{"compound": "gaseous [BBr3]2", "method": "PBE0-D3(BJ)", "B-Br distance (centre to ligand) [Å]": 1.892, "intrinsic atomic orbital charge on the central B [e]": -0.06, "Bader charge on the central B [e]": 1.67, "distance between the two central atoms [Å]": 4.063}
{"compound": "ligand-transfer intermediate in the gas-phase reaction MoO2Br2 + BH3 → MoH(O)2Br + BH2Br", "system": "singlet spin state, old bonds retained alongside the new", "method": "ωB97X-D3(BJ)", "B-Br distance (bond that the reaction forms) [Å]": 2.10, "B-Br Mayer bond order (bond that the reaction forms)": 0.79}
{"compound": "gaseous BBr3", "system": "name: boron tribromide", "method": "ωB97X-D3(BJ)", "B-Br distance (center to ligand) [Å]": 1.892, "Br-B-Br angle [degrees]": 120}
{"compound": "gaseous BBr3(NCMe)⁻", "system": "doublet, anion of: (acetonitrile)tribromoboron", "method": "ωB97X-D3(BJ)", "B-Br distance (center to ligand) [Å]": 2.036, "B-N distance [Å]": 1.488, "smallest Br-B-Br angle [degrees]": 108, "largest Br-B-Br angle [degrees]": 109, "smallest Br-B-N angle [degrees]": 109, "largest Br-B-N angle [degrees]": 114}
{"compound": "gaseous BBr2⁺", "system": "singlet, cation of: boron dibromide", "method": "ωB97X-D3(BJ)", "B-Br distance (center to ligand) [Å]": 1.760, "Br-B-Br angle [degrees]": 180}
{"compound": "TS of the ligand exchange BBr3(g) + SiH3N(CH3)2(g) → BBr2N(CH3)2(g) + SiH3Br(g)", "system": "S = 0 pathway", "method": "ωB97X-D3(BJ)", "B-Br distance (breaking bond) [Å]": 2.28, "B-Br Mayer bond order (breaking bond)": 0.58, "Si-N distance (breaking bond) [Å]": 2.22, "Si-N Mayer bond order (breaking bond)": 0.42, "B-N distance (forming bond) [Å]": 1.51, "B-N Mayer bond order (forming bond)": 1.01}
{"compound": "gas-phase ligand-exchange reaction BBr3 + Zn(C2H5)2 → BBr2CH2CH3 + Zn(C2H5)Br", "method": "ωB97X-D3(BJ)", "B-Br distance (reacting bond in the first reactant) [Å]": 1.89, "B-Br Mayer bond order (reacting bond in the first reactant)": 1.38, "Hirshfeld charge on the B in the first reactant [e]": 0.09, "Zn-C distance (reacting bond in the second reactant) [Å]": 1.96, "Zn-C Mayer bond order (reacting bond in the second reactant)": 0.97, "Hirshfeld charge on the Zn in the second reactant [e]": 0.48}
{"compound": "first-order saddle point on the gas-phase protolysis pathway from BBr3 + HCl to BBr2Cl + HBr", "system": "S = 0 pathway", "method": "ωB97X-D3(BJ)", "B-Br distance (breaking bond) [Å]": 2.16, "B-Br Mayer bond order (breaking bond)": 0.83, "H-Cl distance (breaking bond) [Å]": 1.56, "H-Cl Mayer bond order (breaking bond)": 0.45, "B-Cl distance (forming bond) [Å]": 1.97, "B-Cl Mayer bond order (forming bond)": 0.86}
{"compound": "the product complex of the gas-phase ligand exchange BBr3 + Zn(C2H5)2 → BBr2CH2CH3 + Zn(C2H5)Br", "system": "singlet", "method": "ωB97X-D3(BJ)", "B-Br distance (bond that the reaction breaks) [Å]": 2.07, "B-Br Mayer bond order (bond that the reaction breaks)": 0.88, "Zn-C distance (bond that the reaction breaks) [Å]": 4.23, "Zn-C Mayer bond order (bond that the reaction breaks)": 0.00, "B-C distance (bond that the reaction forms) [Å]": 1.57, "B-C Mayer bond order (bond that the reaction forms)": 1.16}